DFT results

With PBEsol, we obtain for Co3Pt2 [No. 164] ((0001)-plane biaxial strain: -1.5%) (remark: doubtful) a net moment of 1.07 μB/atom. Calculations on CsCl-type RhIn [Pm-3m] (+3% biaxial strain in the (001) plane) with WC yield a density of states within about 0.2 eV of the Fermi level of 0.538 states/eV per atom, a mean Fermi velocity of 4.223 10⁵ m/s and a mean in-plane stress, positive in tension of 4.840 GPa. Calculations on Sr2AgCd [P21/m] with r2SCAN yield an elastic Debye temperature of 156.2 K. Calculations on HgCd7S6Se2 [No. 156] with PBEsol yield a median energy of the optical transitions of 4.694 eV and a hole mass (harmonic mean over directions) of 0.217 m_e. Calculations on Al4PAs3 [Amm2] with r2SCAN yield an energy of formation of -0.66 eV/atom. With r2SCAN, we obtain for MgTa2O6 [C2/m] a median energy of the optical transitions of 9.133 eV. Calculations on Cs4MgCdGe2 [No. 12] (in the unit cell of Cs4MgCdPb2) with r2SCAN yield a bulk modulus of 6 GPa. With mBJ, we obtain for Na2NiO2 [No. 71] ((100)-plane biaxial strain: -0.5%) a calculated smallest direct gap of 2.947 eV.